Formula, Space group, Method, Permittivity at 633 nm (ε1), Permittivity at 633 nm (ε2)
SrCu2Ga2 intermetallic, "I4/mmm, tetragonal", DFT (r2SCAN), -21, 14
Mg4Pd3In8, P-4m2, DFT (r2SCAN), -29, 14
Eu4As2O, I4/mmm, r2SCAN+rVV10, 6.6, 4.1
Zr3Rh2AuZn3 intermetallic, "P-62m, hexagonal", DFT (r2SCAN), 4.7, 26
LuCuSn, P63/mmc, DFT (r2SCAN), -5.8, 19
Ta2NiRh, I4/mmm, DFT (r2SCAN), -8.5, 30
strontium magnesium iridium germanide Sr2MgIr4Ge3, "P-4m2, tetragonal", DFT (r2SCAN), 2.3, 18
Hf4CN, "I4_1md, tetragonal", DFT (r2SCAN), 2.6, 14